Simulation summary

BiAlO3 (R3m) by DFT-PBEsol -> hole conductivity effective mass (directional harmonic mean) 1.387 m₀
ScAlN2 (Cm), +3% uniaxial strain along [001] by DFT-PBE (remark: doubtful) -> hole conductivity effective mass (directional harmonic mean) 2.425 m₀
LiAgCl2 (P4/mmm) by PBEsol+SOC -> hole conductivity effective mass (directional harmonic mean) 0.652 m₀
SrCaNCl (R3m) by DFT (r2SCAN) (remark: doubtful) -> hole conductivity effective mass (directional harmonic mean) 2.874 m₀
Ta3VO10 (Pm) by DFT-PBE (remark: doubtful) -> hole conductivity effective mass (directional harmonic mean) 2.514 m₀
ordered Ge0.4Si0.6 (C2/m), biaxial ε∥ = -2%, (001) plane by DFT (r2SCAN) -> hole conductivity effective mass (directional harmonic mean) 0.178 m₀, strain energy Es 10.58 meV per atom, mean in-plane stress σ∥ (positive = tensile) -3.943 GPa
Sr2InVO6 (Fm-3m) by PW91 (remark: doubtful) -> hole conductivity effective mass (directional harmonic mean) 1.229 m₀
ordered Ba0.8Ca0.2ZrO3 (Cmmm) by DFT (r2SCAN) -> hole conductivity effective mass (directional harmonic mean) 1.469 m₀
GeZn2O3 (P63mc) by DFT-PBEsol -> hole conductivity effective mass (directional harmonic mean) 2.485 m₀
ordered PbHf0.5Ti0.5O3 (Pmm2) by DFT-PBE (remark: doubtful) -> hole conductivity effective mass (directional harmonic mean) 0.566 m₀
TiSi4C5 (R3m) by DFT (LDA) -> hole conductivity effective mass (directional harmonic mean) 0.757 m₀, Voigt–Reuss–Hill shear modulus 92.10 GPa, Young's modulus (Voigt–Reuss–Hill average) 242.1 GPa, elastic modulus C11 443.6 GPa, elastic modulus C12 120.8 GPa
Sn4S7Se (Cm), -3% biaxial strain in the (100) plane by PBE+D3(BJ) (remark: doubtful) -> hole conductivity effective mass (directional harmonic mean) 0.496 m₀